zinc-blende SiGe, vanadium interstitial, chemically ordered alloy, total spin moment of 3 μ_B in the +2 charge state and 4 μ_B in the +1 charge state
functional: HISS
remark: such values missed their lab check
vertical PL energy, conduction band electron captured by the defect at q = +2: 0.76 eV
vertical optical ionization energy, electron to the conduction band, initial charge state +1: 0.80 eV
vertical PL energy, valence band hole captured by the defect at q = +1: 0.55 eV
optical ionization energy (vertical) for hole detrapping from charge +2: 0.59 eV

clean Cu(111), C atom (bonded to O and 2 C; one of 2 alike) of intact adsorbed acetylacetone (enol), adsorption density 1.14 nm⁻²
functional: r2SCAN ΔSCF on r2SCAN+rVV10 geometries
remark: its lab check passed, but had no case like this
E_B(C 1s) (E_F = 0, calibrated to one experimental line): 285.86 eV

amorphous HfO2 at zero adsorbate coverage, etch step CH3F(g) → CH3 (on 1 O) + F (on 1 Hf) (CH3F breaking its C-F bond), 1.19 nm^2 surface supercell
functional: r2SCAN+rVV10
remark: not checked against measurements; one patch of a glass that a learned potential made
energy of adsorption before the reaction step (negative if bound): -1.06 eV
reaction energy ΔE_r from the isolated reactants to the product: -1.96 eV

clean Ir(111), I atom (bonded to 3 Ir of the surface; one of 2 alike) of reacted TiI4 (split into I2Ti (on Ir) and 2 × I (on Ir)), adsorption density 0.98 nm⁻²
functional: r2SCAN+rVV10
remark: other products may be lower
shortest I–Ir_surf bond distance: 2.72 Å
I-Ir bond length to surface (max): 2.75 Å
perpendicular height above the outermost heavy atom of the adsorbate-free substrate: 2.3 Å

isolated neutral Fe–Pd atom pair, lowest-energy state found, zero impact parameter, as a function of c.m. collision energy
functional: scalar-relativistic MP2
remark: not checked against measurements; less sure, as one determinant describes the pair poorly
classical turning point at 1 eV: 1.779 Å
classical turning point at 3 eV: 1.680 Å
classical turning point at 30 eV: 1.268 Å

CH3-Si(111) (every atop Si site bearing one CH3), etch step (*Si)3Si(CH3) + HF(g) → (*Si)2SiF(CH3) + *SiH (HF breaking the Si-Si back bond), supercell cross-section 1.15 nm²
functional: rev-vdW-DF2//r2SCAN+rVV10
remark: not checked against measurements
energy change on adsorption of the intact reactant (negative if bound): -0.13 eV
energy of the product state with respect to the non-interacting reactants: 0.17 eV

Al2Au (space group Fm-3m), oxygen interstitial (O_i), lowest-energy site, O coordinated by 2 Al
functional: r2SCAN
O Bader charge: -1.54 e
O Bader volume: 13.6 Å3

rutile TiO2 (space group P4_2/mnm), hydrogen–hydrogen defect pair (H_i–H_i), charge +1, spin 1/2, about C1 symmetry, nucleus: O with 3 Ti at 1.87 to 2.03 Å, 2.03 Å from the atom with the most spin
functional: HSE06
remark: this charge is never the stable one; the sign means little, as η is near 1
oxygen-17 quadrupole coupling constant (QCC): 1.34 MHz
EFG asymmetry parameter η: 0.97

CH3NHC* dissociation to CH3NC* + H* at the (111) surface of nickel
functional: rev-vdW-DF2
N-H bond length in the transition state (breaking bond): 1.43 Å
magnitude of the imaginary vibrational wavenumber at the saddle point, slab kept rigid: 1390 cm-1
Q_ads^TS (Bader, net): -0.35 e
ZPE difference between transition state and initial state: -0.20 eV

cyclo[CH(SiH)CHCHCHCH]* → Cp(ads) + SiH* on the Si-terminated (10-12) surface of NbSi2
functional: optB88-vdW//rev-vdW-DF2
remark: the same calculation in rev-vdW-DF2 missed its lab check
energy barrier for the surface reaction from the adsorbed initial state: 0.43 eV

isolated neutral H–K atom pair, best candidate found for the electronic ground state
functional: scalar-relativistic r2SCAN
splitting between the two lowest-energy electron configurations found (R = 0.35 Å): 0.29 eV
splitting between the two lowest-energy electron configurations found (R = 0.4 Å): 0.39 eV
splitting between the two lowest-energy electron configurations found (R = 0.45 Å): 0.40 eV
splitting between the two lowest-energy electron configurations found (R = 0.5 Å): 0.32 eV
splitting between the two lowest-energy electron configurations found (R = 0.6 Å): 0.07 eV
splitting between the two lowest-energy electron configurations found (R = 0.9 Å): 0.05 eV

AlN (space group P6_3mc), WZ phase, relaxed [0001] tensile test, constant P = −2 GPa, σ and ε referenced to the hydrostatic state
functional: RPBE
σ_true at 14.3% tensile strain: 33.1 GPa
σ_true at 15% tensile strain: 32.9 GPa
σ_true at 16.2% tensile strain: 32.0 GPa
σ_true at 17.5% tensile strain: 29.9 GPa